Calculated properties

Formula; Space group; System; Theory; Remark; Electron band mass [m_0]
Sr2S3; P-1, no. 2; -; PBEsol; -; 0.42
fergusonite lutetium orthotantalate; C2/c, no. 15; +0.5% equibiaxial strain in (001); PBEsol; -; 1.53
NiMg2O3; Immm, no. 71; -; r2SCAN; doubtful; 2.29
RhSrNaF6; P312, no. 149; +2.4% equibiaxial strain in (0001); HSE06; doubtful; 4.32
TlHF2; P6_3/mmc, no. 194; -; mBJ; -; 0.81
C4H20Cl6Ir2O6; P-1, no. 2; under biaxial strain of +1.6% in the (001) plane, other dimensions fixed; rVV10; doubtful; 3.54
YHCl2; P63/mmc; +0.5% uniaxial strain along [1-100]; rVV10; -; 0.79
C9H11ClN2O; P-1; at 1 GPa; HSE06+D3; doubtful; 4.63
gallium(II) bromide (GaBr2); C2/m, no. 12; -; LDA (VWN); -; 0.35
Zn3Mg4O7; R-3m, no. 166; at p = 2 GPa; LAK; -; 0.38
SnGeO3; R-3; +1% uniaxial strain along [11-20]; r²SCAN+rVV10; doubtful; 0.87
Cs2AuBi; Cmcm; +3% biaxial strain in the (100) plane, other dimensions held; HSE06; -; 0.22